Task: estimate the r2SCAN+rVV10//rev-vdW-DF2 result for the reaction Cu(hfac)(vtms)(g) + 11/2 H2O2(g) → Cu(s) + vtms(g) + 5 CO2(g) + 3 H2O(g) + 6 HF(g) (hfac: hexafluoroacetylacetonate, vtms: vinyltrimethylsilane, SiC5H12) (remark: this method missed its lab check, putting depositions too far uphill).
Answer: electronic reaction energy -18.90 eV, reaction free energy with each gas at 1 bar (200 °C) -25.09 eV, reaction free energy with each gas at 1 bar (300 °C) -26.29 eV and reaction free energy with each gas at 1 bar (400 °C) -27.48 eV

Task: estimate the RPBE//rev-vdW-DF2 result for the reaction MoO2Br2(g) + 2 (CH3)2NNH2(g) → MoN(s) + Br2(g) + 2 HCN(g) + 2 CO(g) + 7 H2(g) + 1/2 N2(g) (remark: this method missed its lab check, putting depositions too far uphill).
Answer: electronic reaction energy 7.01 eV, reaction free energy with each gas at 1 bar (200 °C) -0.69 eV, reaction free energy with each gas at 1 bar (300 °C) -1.94 eV and reaction free energy with each gas at 1 bar (400 °C) -3.20 eV

Q: What does RPBE//rev-vdW-DF2 give for the reaction NiCp(NO)(g) + 2 AlI3(g) + 4 H2(g) → NiAl(s) + AlCp(g) + 1/2 N2(g) + H2O(g) + 6 HI(g) (remark: this method missed its lab check, putting depositions too far uphill)?
A: The electronic reaction energy is 2.52 eV, the reaction free energy with each gas at 1 bar (200 °C) is 1.36 eV, the reaction free energy with each gas at 1 bar (300 °C) is 1.12 eV and the reaction free energy with each gas at 1 bar (400 °C) is 0.89 eV.

Task: estimate the r2SCAN+rVV10//rev-vdW-DF2 result for the reaction Ir(CH2CHCHCH2)Cp(g) + 1/2 CH3CH2OH(g) → Ir(s) + CpH(g) + CH2CHCHCH2(g) + 1/2 CH3CHO(g) (remark: this method missed its lab check, putting depositions too far uphill).
Answer: electronic reaction energy -0.03 eV, reaction free energy with each gas at 1 bar (200 °C) -1.03 eV, reaction free energy with each gas at 1 bar (300 °C) -1.22 eV and reaction free energy with each gas at 1 bar (400 °C) -1.41 eV

Q: What does rev-vdW-DF2 give for the reaction 2 Ni(PF3)4(g) + 3 Al(CH3)3(g) → Ni2Al3(s) + 8 PF3(g) + 9/2 C2H6(g) (remark: this method missed its lab check, putting depositions too far uphill)?
A: The electronic reaction energy is -2.12 eV, the reaction free energy with each gas at 1 bar (200 °C) is -6.68 eV, the reaction free energy with each gas at 1 bar (300 °C) is -7.60 eV and the reaction free energy with each gas at 1 bar (400 °C) is -8.47 eV.

Task: estimate the optB88-vdW//rev-vdW-DF2 result for the reaction 3/2 ZrSi2(s) + Si2Cl6(g) → 5 Si(s) + 3/2 ZrCl4(g) (remark: this method missed its lab check, putting depositions too far uphill).
Answer: electronic reaction energy -1.55 eV, reaction free energy with each gas at 1 bar (200 °C) -2.00 eV, reaction free energy with each gas at 1 bar (300 °C) -2.09 eV and reaction free energy with each gas at 1 bar (400 °C) -2.18 eV

Q: What does optB88-vdW//rev-vdW-DF2 give for the reaction 22 TiSi(s) + Ti(CH3)2Cp2(g) → 11 TiSi2(s) + 12 TiC(s) + 8 H2(g) (remark: this method missed its lab check, putting depositions too far uphill)?
A: The electronic reaction energy is -5.86 eV, the reaction free energy with each gas at 1 bar (200 °C) is -11.59 eV, the reaction free energy with each gas at 1 bar (300 °C) is -12.38 eV and the reaction free energy with each gas at 1 bar (400 °C) is -13.19 eV.

Task: estimate the RPBE//rev-vdW-DF2 result for the reaction TaH3Cp2(g) + 2/3 Si3H8(g) → TaSi2(s) + 2 CpH(g) + 19/6 H2(g) (remark: this method missed its lab check, putting depositions too far uphill).
Answer: electronic reaction energy -0.80 eV, reaction free energy with each gas at 1 bar (200 °C) -2.87 eV, reaction free energy with each gas at 1 bar (300 °C) -3.29 eV and reaction free energy with each gas at 1 bar (400 °C) -3.70 eV

Task: estimate the rev-vdW-DF2 result for the reaction Ru(Me-amd)2(CO)2(g) + 1/2 O2(g) → Ru(s) + 2 CH3NC(CH3)NCH2(g) + 2 CO(g) + H2O(g) (Me-amd: N,N'-dimethylacetamidinate) (remark: this method missed its lab check, putting depositions too far uphill).
Answer: electronic reaction energy 2.21 eV, reaction free energy with each gas at 1 bar (200 °C) -0.62 eV, reaction free energy with each gas at 1 bar (300 °C) -1.15 eV and reaction free energy with each gas at 1 bar (400 °C) -1.67 eV

Q: What does r2SCAN+rVV10//rev-vdW-DF2 give for the reaction Ni(iPr-dad)2(g) + 19 O2(g) → Ni(s) + 12 CO2(g) + 4 HCN(g) + 14 H2O(g) (iPr-dad: 1,4-diisopropyl-1,4-diazabutadiene) (remark: this method missed its lab check, putting depositions too far uphill)?
A: The electronic reaction energy is -70.04 eV, the reaction free energy with each gas at 1 bar (200 °C) is -77.31 eV, the reaction free energy with each gas at 1 bar (300 °C) is -78.80 eV and the reaction free energy with each gas at 1 bar (400 °C) is -80.29 eV.

Q: What does rev-vdW-DF2 give for Ti(C6H6)2(g) + 3 SiH2Cl2(g) → TiSi(s) + 2 C6H6(g) + 2 SiHCl3(g) + 2 H2(g) (remark: this method missed its lab check, putting depositions too far uphill)?
A: The electronic reaction energy is -1.71 eV, the reaction free energy with each gas at 1 bar (200 °C) is -2.74 eV, the reaction free energy with each gas at 1 bar (300 °C) is -2.94 eV and the reaction free energy with each gas at 1 bar (400 °C) is -3.15 eV.

Task: estimate the optB88-vdW//rev-vdW-DF2 result for the reaction 5 Ni(CH2CHCH2)Cp(g) + 8 AlCl3(g) + 29/2 H2(g) → Ni5Al3(s) + 5 AlCp(g) + 5 C2H2(g) + 5 CH4(g) + 24 HCl(g) (remark: this method missed its lab check, putting depositions too far uphill).
Answer: electronic reaction energy 27.79 eV, reaction free energy with each gas at 1 bar (200 °C) 19.42 eV, reaction free energy with each gas at 1 bar (300 °C) 17.68 eV and reaction free energy with each gas at 1 bar (400 °C) 15.98 eV

Q: What does r2SCAN+rVV10//rev-vdW-DF2 give for the reaction 18/7 Mo5Si3(s) + MoH2Cp2(g) → 27/7 MoSi2(s) + 10 MoC(s) + 6 H2(g) (remark: this method missed its lab check, putting depositions too far uphill)?
A: The electronic reaction energy is -2.57 eV, the reaction free energy with each gas at 1 bar (200 °C) is -6.07 eV, the reaction free energy with each gas at 1 bar (300 °C) is -6.51 eV and the reaction free energy with each gas at 1 bar (400 °C) is -6.99 eV.

Q: What does r2SCAN+rVV10//rev-vdW-DF2 give for the balanced reaction 5 TiF4 + 24 SiH2Cl2 → Ti5Si3 + 5 SiF4 + 16 SiHCl3 + 16 H2 (solid Ti5Si3, all other species gaseous) (remark: this method missed its lab check, putting depositions too far uphill)?
A: The electronic reaction energy is -5.82 eV, the reaction free energy with each gas at 1 bar (200 °C) is -8.36 eV, the reaction free energy with each gas at 1 bar (300 °C) is -8.78 eV and the reaction free energy with each gas at 1 bar (400 °C) is -9.26 eV.

Task: estimate the RPBE//rev-vdW-DF2 result for WCl6 (g) + 6 SiH(CH3)3 (g) = W (s) + 6 SiCl(CH3)3 (g) + 3 H2 (g) (remark: this method missed its lab check, putting depositions too far uphill).
Answer: electronic reaction energy -4.61 eV, reaction free energy with each gas at 1 bar (200 °C) -5.77 eV, reaction free energy with each gas at 1 bar (300 °C) -5.99 eV and reaction free energy with each gas at 1 bar (400 °C) -6.22 eV

Q: What does rev-vdW-DF2 give for the formation of solid ZrSi2 from ZrF4(g), 4 SiCl4(g) and 8 H2(g) with release of 2 SiF2(g) and 16 HCl(g) (remark: this method missed its lab check, putting depositions too far uphill)?
A: The electronic reaction energy is 14.38 eV, the reaction free energy with each gas at 1 bar (200 °C) is 10.30 eV, the reaction free energy with each gas at 1 bar (300 °C) is 9.46 eV and the reaction free energy with each gas at 1 bar (400 °C) is 8.63 eV.

Q: What does rev-vdW-DF2 give for the reaction 13/3 Al(CH3)3(g) + ZrF4(g) → ZrAl3(s) + 4/3 AlF3(g) + 13/2 C2H6(g) (remark: this method missed its lab check, putting depositions too far uphill)?
A: The electronic reaction energy is -4.63 eV, the reaction free energy with each gas at 1 bar (200 °C) is -4.05 eV, the reaction free energy with each gas at 1 bar (300 °C) is -4.03 eV and the reaction free energy with each gas at 1 bar (400 °C) is -3.99 eV.

Q: What does RPBE//rev-vdW-DF2 give for HfCl4(g) + 3 SiH3CH3(g) → HfSi(s) + 2 SiCl2(g) + 3 H2(g) + 3 CH4(g) (remark: this method missed its lab check, putting depositions too far uphill)?
A: The electronic reaction energy is 2.84 eV, the reaction free energy with each gas at 1 bar (200 °C) is 0.62 eV, the reaction free energy with each gas at 1 bar (300 °C) is 0.17 eV and the reaction free energy with each gas at 1 bar (400 °C) is -0.28 eV.

Q: What does RPBE//rev-vdW-DF2 give for the reaction TiF4(g) + 3/2 (CH3)3CNH2(g) → TiN(s) + CH3C(CH2)CH3(g) + 1/2 CH3C(CH3)NH(g) + 1/6 CH3CHCH2(g) + 4 HF(g) (remark: this method missed its lab check, putting depositions too far uphill)?
A: The electronic reaction energy is 4.39 eV, the reaction free energy with each gas at 1 bar (200 °C) is 2.01 eV, the reaction free energy with each gas at 1 bar (300 °C) is 1.58 eV and the reaction free energy with each gas at 1 bar (400 °C) is 1.13 eV.

Q: What does rev-vdW-DF2 give for the reaction 1/2 [ScBr3]2(g) + 5/4 Si2H6(g) → ScSi(s) + 3/2 SiBr2(g) + 15/4 H2(g) (remark: this method missed its lab check, putting depositions too far uphill)?
A: The electronic reaction energy is 2.93 eV, the reaction free energy with each gas at 1 bar (200 °C) is 0.81 eV, the reaction free energy with each gas at 1 bar (300 °C) is 0.41 eV and the reaction free energy with each gas at 1 bar (400 °C) is 0.01 eV.

Task: estimate the optB88-vdW//rev-vdW-DF2 result for the reaction HfI4(g) + 4/3 Si3H8(g) → HfSi2(s) + 2 SiI2(g) + 16/3 H2(g) (remark: this method missed its lab check, putting depositions too far uphill).
Answer: electronic reaction energy 2.91 eV, reaction free energy with each gas at 1 bar (200 °C) -0.01 eV, reaction free energy with each gas at 1 bar (300 °C) -0.55 eV and reaction free energy with each gas at 1 bar (400 °C) -1.11 eV

Q: What does r2SCAN+rVV10//rev-vdW-DF2 give for the reaction Ti(CH3)2Cp2(g) + Si2H6(g) → TiSi2(s) + 2 CpH(g) + 1/2 C2H4(g) + 2 H2(g) + CH4(g) (remark: this method missed its lab check, putting depositions too far uphill)?
A: The electronic reaction energy is -0.07 eV, the reaction free energy with each gas at 1 bar (200 °C) is -2.20 eV, the reaction free energy with each gas at 1 bar (300 °C) is -2.63 eV and the reaction free energy with each gas at 1 bar (400 °C) is -3.06 eV.

Q: What does optB88-vdW//rev-vdW-DF2 give for the reaction 72/5 CuAl(s) + [Al(N(CH3)2)3]2(g) → 8/5 Cu9Al4(s) + Al4C3(s) + 6 AlN(s) + 9 CH4(g) (remark: this method missed its lab check, putting depositions too far uphill)?
A: The electronic reaction energy is -19.13 eV, the reaction free energy with each gas at 1 bar (200 °C) is -24.52 eV, the reaction free energy with each gas at 1 bar (300 °C) is -25.45 eV and the reaction free energy with each gas at 1 bar (400 °C) is -26.38 eV.

Q: What does optB88-vdW//rev-vdW-DF2 give for the reaction Rh(MeCp)(chd)(g) + 33/4 CH3OH(g) → Rh(s) + 33/4 CO(g) + 12 CH4(g) (chd: 1,3-cyclohexadiene) (remark: this method missed its lab check, putting depositions too far uphill)?
A: The electronic reaction energy is -0.88 eV, the reaction free energy with each gas at 1 bar (200 °C) is -9.44 eV, the reaction free energy with each gas at 1 bar (300 °C) is -10.97 eV and the reaction free energy with each gas at 1 bar (400 °C) is -12.48 eV.